Calculated properties

HSE06 on r2SCAN geometries gives an O atom (bonded to 2 Ga and 2 Zn at 1.88 to 2.08 Å) in amorphous Ga-Zn oxide (Ga:Zn = 5:1) (defect-free, quenched sample 8) (remark: such values missed their lab check; a learned potential made the glass) a quadrupole coupling C_Q of ¹⁷O of -3.22 MHz.
HSE06 on r2SCAN geometries predicts that an O atom (bonded to 2 Ga and 1 Zn at 1.82 to 1.97 Å) (the higher in coupling of 2 such) in gallium zinc oxide (amorphous, 2 Ga per 1 Zn) (sample 8, generated by quenching, no defect introduced) (remark: such values missed their lab check; a learned potential made the glass) has a quadrupole coupling C_Q of ¹⁷O of 6.14 MHz.
HSE06 on r2SCAN geometries gives an O atom (bonded to 4 In; 2.70 Å from the defect) at an O vacancy (charge +2; the missing O was bonded to 4 In; nearest metals In at 2.4 Å, In at 2.4 Å, In at 2.4 Å, In at 2.5 Å and In at 3.1 Å) in amorphous In2O3 (remark: such values missed their lab check; a learned potential made the glass) a quadrupole coupling C_Q of ¹⁷O of -3.43 MHz.
r2SCAN gives an O atom (bonded to 1 In and 2 Ga; 3.92 Å from the defect) at an O vacancy (charge +2; the missing O was bonded to 3 Ga; nearest metals Ga at 1.9 Å, Ga at 2.1 Å, Ga at 2.4 Å, Ga at 3.1 Å and In at 3.3 Å) in indium gallium oxide (amorphous, 1 In per 2 Ga) (remark: such values missed their lab check; a learned potential made the glass) a quadrupole coupling C_Q of ¹⁷O of 5.99 MHz and a field-gradient asymmetry η of 0.20.
r2SCAN predicts that an O atom (bonded to 3 In and 1 Ga at 2.03 to 2.21 Å) in a-InGaZnO₄ (cooling rate 3 K/ps) (sample 6, generated by quenching, no defect introduced) (remark: such values missed their lab check; a learned potential made the glass) has a quadrupole coupling C_Q of ¹⁷O of 2.06 MHz and a field-gradient asymmetry η of 0.50.
LAK on r2SCAN geometries predicts that an O atom (bonded to 3 In and 1 Ga; 3.23 Å from the defect) at an O vacancy (charge 0; the missing O was bonded to 1 In and 2 Zn; nearest metals Zn at 1.7 Å, Zn at 1.8 Å, In at 1.8 Å, In at 3.2 Å and Ga at 3.5 Å) in amorphous In-Ga-Zn-O (In:Ga:Zn = 3:1:2) (remark: such values missed their lab check; a learned potential made the glass) has a quadrupole coupling C_Q of ¹⁷O of 2.80 MHz.
r2SCAN gives an O atom (bonded to 2 In and 1 Zn at 2.02 to 2.20 Å) in indium zinc oxide (amorphous, 1 In per 2 Zn) (sample 7, generated by quenching, no defect introduced) (remark: such values missed their lab check; a learned potential made the glass) a quadrupole coupling C_Q of ¹⁷O of 3.34 MHz and a field-gradient asymmetry η of 0.69.
LAK on r2SCAN geometries predicts that an O atom (neighbours Zn at 1.90 Å (which has 4 O), Zn at 1.91 Å (5 O), In at 2.01 Å (4 O); 1.8 Å from the defect) at an O vacancy with one H 4.0 Å away (charge -1; as H on metal; the missing O was bonded to 2 In and 2 Zn; the metals nearest to the vacant site are Ga at 1.6 Å, In at 1.6 Å, Zn at 2.1 Å, Ga at 3.2 Å and Zn at 3.4 Å) in amorphous In-Ga-Zn-O (In:Ga:Zn = 3:1:1) (remark: such values missed their lab check; a learned potential made the glass; it may ionize in a larger cell; metals trap two of the electrons, and in HSE06 such forms are almost never as stable as charge +1) has a quadrupole coupling C_Q of ¹⁷O of 5.04 MHz and a field-gradient asymmetry η of 0.17.
HSE06 on r2SCAN geometries gives an O atom (bonded to 2 In and 2 Zn; 3.75 Å from the defect) at interstitial H (charge +1; as a hydroxyl; nearest metals Zn at 2.4 Å, Zn at 2.5 Å, Zn at 2.5 Å, Zn at 2.6 Å and In at 2.7 Å) in indium zinc oxide (amorphous, 1 In per 5 Zn) (remark: such values missed their lab check; a learned potential made the glass) a quadrupole coupling C_Q of ¹⁷O of -2.68 MHz.
r2SCAN gives an O atom (bonded to 4 Zn; 3.64 Å from the defect) at an O vacancy holding two H (charge +2; as one H on metal and a hydroxyl; the missing O was bonded to 2 Ga and 1 Zn; nearest metals Ga at 1.8 Å, Ga at 1.9 Å, Zn at 2.6 Å, Zn at 3.2 Å and Ga at 3.4 Å) in amorphous In-Ga-Zn oxide (In:Ga:Zn = 1:3:6) (remark: such values missed their lab check; a learned potential made the glass) a quadrupole coupling C_Q of ¹⁷O of 2.00 MHz and a field-gradient asymmetry η of 0.60.
r2SCAN gives an O atom (bonded to 3 Ga; 3.95 Å from the defect) (the higher in coupling of 2 such) at interstitial H (charge +1; as a hydroxyl; nearest metals Ga at 2.4 Å, Ga at 2.5 Å, Ga at 2.7 Å, Ga at 3.0 Å and Ga at 3.5 Å) in amorphous Ga₂O₃ (a-Ga₂O₃) (remark: such values missed their lab check; a learned potential made the glass; includes a lasting rearrangement of the glass) a quadrupole coupling C_Q of ¹⁷O of 5.35 MHz and a field-gradient asymmetry η of 0.45.
r2SCAN gives an O atom (bonded to 1 In and 2 Ga; 2.53 Å from the defect) at an O vacancy (charge +2; the missing O was bonded to 3 In and 1 Ga; nearest metals Ga at 1.8 Å, In at 2.1 Å, In at 2.1 Å, In at 2.6 Å and Ga at 3.8 Å) in indium gallium oxide (amorphous, 2 In per 1 Ga) (remark: such values missed their lab check; a learned potential made the glass; includes a lasting rearrangement of the glass) a quadrupole coupling C_Q of ¹⁷O of 3.80 MHz and a field-gradient asymmetry η of 0.46.
LAK on r2SCAN geometries gives an O atom (bonded to 1 In and 2 Ga; 3.18 Å from the defect) at interstitial H (charge +1; as a hydroxyl; nearest metals Ga at 2.5 Å, Ga at 2.6 Å, Ga at 2.6 Å, Ga at 3.1 Å and Ga at 3.2 Å) in amorphous In-Ga-Zn-O (In:Ga:Zn = 1:4:1) (remark: such values missed their lab check; a learned potential made the glass) a quadrupole coupling C_Q of ¹⁷O of 3.86 MHz.
r2SCAN predicts that an O atom (bonded to 2 Ga and 1 Zn; 2.97 Å from the defect) at an O vacancy holding two H (charge 0; as two H on metals; the missing O was bonded to 2 Ga and 1 Zn; nearest metals Ga at 1.7 Å, Ga at 2.9 Å, Ga at 3.1 Å, Zn at 3.6 Å and Ga at 3.7 Å) in gallium zinc oxide (amorphous, 1 Ga per 1 Zn) (remark: such values missed their lab check; a learned potential made the glass; includes a lasting rearrangement of the glass) has a quadrupole coupling C_Q of ¹⁷O of 5.13 MHz and a field-gradient asymmetry η of 0.62.
LAK on r2SCAN geometries predicts that an O atom (bonded to 2 Ga and 1 Zn; 2.84 Å from the defect) at an O vacancy holding two H (charge +2; as one H on metal and a hydroxyl; the missing O was bonded to 1 In and 2 Ga; nearest metals Ga at 1.9 Å, In at 2.1 Å, Ga at 2.5 Å, In at 3.1 Å and Ga at 3.5 Å) in amorphous In-Ga-Zn-O (In:Ga:Zn = 2:3:1) (remark: such values missed their lab check; a learned potential made the glass) has a quadrupole coupling C_Q of ¹⁷O of 5.16 MHz.
HSE06 on r2SCAN geometries gives an O atom (bonded to 3 In; 2.36 Å from the defect) at interstitial H (charge -1; as a hydroxyl; nearest metals Ga at 2.4 Å, In at 2.5 Å, In at 2.8 Å, In at 3.0 Å and In at 3.6 Å) in amorphous In-Ga-Zn-O (In:Ga:Zn = 3:2:1) (remark: such values missed their lab check; a learned potential made the glass; it may ionize in a larger cell; metals trap two of the electrons, and in HSE06 such forms are almost never as stable as charge +1) a quadrupole coupling C_Q of ¹⁷O of 5.33 MHz.